Calculated properties

crystal & symmetry & system & functional & remark & result \\
\hline
B$_{2}$NSb & - & two-dimensional structure, both in-plane lattice constants changed by +2.25% & PET-MAD-S 1.6 (machine-learned potential) & - & lowest q = 0 optical phonon frequency ν$_{opt}$ (minus sign if imaginary) 138.8 cm^-1 \\
Hf$_{5}$C$_{4}$N & Immm, no. 71 & - & MACE-MPA-0 (machine-learned potential) & - & lowest q = 0 optical phonon frequency ν$_{opt}$ (minus sign if imaginary) 104.9 cm^-1 \\
In$_{6}$AlP$_{5}$Sb$_{2}$ & R3m, no. 160 & - & MACE-MPA-0+D3(BJ) (machine-learned potential) & - & lowest q = 0 optical phonon frequency ν$_{opt}$ (minus sign if imaginary) 22.26 cm^-1 \\
BaAl$_{2}$SnO$_{6}$ & P4/mmm, no. 123 & - & SevenNet-0 (machine-learned potential) & - & lowest q = 0 optical phonon frequency ν$_{opt}$ (minus sign if imaginary) -80.48 cm^-1 \\
Li$_{2}$CaMgBr$_{6}$ & R3, no. 146 & - & SevenNet-l3i5 (machine-learned potential) & - & lowest q = 0 optical phonon frequency ν$_{opt}$ (minus sign if imaginary) 53.65 cm^-1 \\
VMnGaC & P-6m2, no. 187 & - & PET-OMat-S (machine-learned potential) & - & lowest q = 0 optical phonon frequency ν$_{opt}$ (minus sign if imaginary) 96.27 cm^-1 \\
Tl$_{2}$SrZn$_{2}$S$_{4}$ & C2/m, no. 12 & - & DFT-r2SCAN & - & lowest q = 0 optical phonon frequency ν$_{opt}$ (minus sign if imaginary) 18.53 cm^-1 \\
MgCo$_{4}$Ga$_{3}$ & P4/mmm, no. 123 & - & rVV10 & - & lowest q = 0 optical phonon frequency ν$_{opt}$ (minus sign if imaginary) 124.3 cm^-1 \\
Fe$_{4}$Pt$_{2}$Au$_{3}$ & Imm2, no. 44 & - & PET-OMat-S (machine-learned potential) & - & lowest q = 0 optical phonon frequency ν$_{opt}$ (minus sign if imaginary) 45.30 cm^-1 \\
Ti$_{2}$Ta$_{2}$N$_{3}$ & I4/mmm, no. 139 & - & PET-OMat-S (machine-learned potential) & - & lowest q = 0 optical phonon frequency ν$_{opt}$ (minus sign if imaginary) 125.1 cm^-1 \\
V$_{2}$CO & P6$_{3}$/mmc, no. 194 & - & DFT-PBEsol & - & lowest q = 0 optical phonon frequency ν$_{opt}$ (minus sign if imaginary) 80.17 cm^-1 \\
CuPdSn$_{6}$ & R-3, no. 148 & - & DFT-PBEsol & - & lowest q = 0 optical phonon frequency ν$_{opt}$ (minus sign if imaginary) 38.74 cm^-1 \\
Na$_{3}$TaSeTe$_{3}$ & R3m, no. 160 & - & PET-OMat-S (machine-learned potential) & - & lowest q = 0 optical phonon frequency ν$_{opt}$ (minus sign if imaginary) 43.66 cm^-1 \\
PtTiGeSi & P4mm, no. 99 & - & DFT-PBEsol & - & lowest q = 0 optical phonon frequency ν$_{opt}$ (minus sign if imaginary) 115.7 cm^-1 \\
Pt$_{3}$Au$_{7}$ & Amm2, no. 38 & - & EAM (force field) & - & lowest q = 0 optical phonon frequency ν$_{opt}$ (minus sign if imaginary) 44.24 cm^-1 \\
ZnAt$_{2}$ & I-42d, no. 122 & - & DFT (LDA) & doubtful: it relaxed to a cell whose proportions differ from the given one's by over 8% & lowest q = 0 optical phonon frequency ν$_{opt}$ (minus sign if imaginary) 32.45 cm^-1 \\
scheelite-type KTcO$_{4}$ & - & biaxial ε$_{∥}$ = +0.8%, (001) plane & DFT-PBEsol & - & lowest q = 0 optical phonon frequency ν$_{opt}$ (minus sign if imaginary) 63.77 cm^-1; mean clamped-ion dielectric constant 2.800; directionally averaged long-wavelength refractive index 1.673; signed birefringence (n$_{ε}$ − n$_{ω}$) 0.046 \\
SrVF$_{6}$ & R-3m, no. 166 & - & SevenNet-l3i5 (machine-learned potential) & - & lowest q = 0 optical phonon frequency ν$_{opt}$ (minus sign if imaginary) 22.40 cm^-1 \\
Pd7Au2 & P-31m & - & DFT-PBEsol & - & lowest q = 0 optical phonon frequency ν$_{opt}$ (minus sign if imaginary) 75.01 cm^-1 \\
V$_{8}$FeCoZn$_{2}$ & I4/mmm, no. 139 & - & PET-OMat-S (machine-learned potential) & - & lowest q = 0 optical phonon frequency ν$_{opt}$ (minus sign if imaginary) 57.14 cm^-1 \\
TaWNb$_{2}$Si$_{4}$As$_{4}$ & I4mm, no. 107 & - & DFT-PBEsol & - & lowest q = 0 optical phonon frequency ν$_{opt}$ (minus sign if imaginary) 113.2 cm^-1 \\
Mg$_{2}$Pb$_{2}$ZnSe$_{5}$ & Imm2, no. 44 & - & PET-MAD-S 1.6 (machine-learned potential) & - & lowest q = 0 optical phonon frequency ν$_{opt}$ (minus sign if imaginary) -41.54 cm^-1 \\
Be$_{2}$Hf & P6/mmm, no. 191 & +2.25% strain along [11-20], no Poisson relaxation & PET-MAD-S 1.6 (machine-learned potential) & - & lowest q = 0 optical phonon frequency ν$_{opt}$ (minus sign if imaginary) 373.9 cm^-1 \\
CdHfPd2 & Fm-3m & - & DFT (LDA) & - & lowest q = 0 optical phonon frequency ν$_{opt}$ (minus sign if imaginary) 115.2 cm^-1 \\
LiCu$_{4}$In & F-43m, no. 216 & - & PET-OMat-S (machine-learned potential) & - & lowest q = 0 optical phonon frequency ν$_{opt}$ (minus sign if imaginary) 70.64 cm^-1 \\
ScPt$_{2}$Sn & Cmcm, no. 63 & - & DFT-PBEsol & - & lowest q = 0 optical phonon frequency ν$_{opt}$ (minus sign if imaginary) 64.07 cm^-1 \\
LuCuMgAs$_{2}$ & P3m1, no. 156 & - & DFT-PBEsol & - & lowest q = 0 optical phonon frequency ν$_{opt}$ (minus sign if imaginary) 81.71 cm^-1 \\
Ru$_{2}$CuAl$_{4}$ & R-3m, no. 166 & - & SevenNet-0 (machine-learned potential) & - & lowest q = 0 optical phonon frequency ν$_{opt}$ (minus sign if imaginary) 103.3 cm^-1 \\
YFe2CoC & P4/mmm & - & DFT-PBEsol & - & lowest q = 0 optical phonon frequency ν$_{opt}$ (minus sign if imaginary) 140.0 cm^-1 \\
CoNiAl$_{2}$ & P4/mmm, no. 123 & - & DFT-PBEsol & - & lowest q = 0 optical phonon frequency ν$_{opt}$ (minus sign if imaginary) 186.6 cm^-1 \\
ZrPd$_{5}$Zn & P4/mmm, no. 123 & - & SG4 & - & lowest q = 0 optical phonon frequency ν$_{opt}$ (minus sign if imaginary) 102.6 cm^-1 \\
GdCr$_{2}$Ge$_{2}$ & I4/mmm, no. 139 & - & DFT-HSE06 & - & lowest q = 0 optical phonon frequency ν$_{opt}$ (minus sign if imaginary) 95.93 cm^-1 \\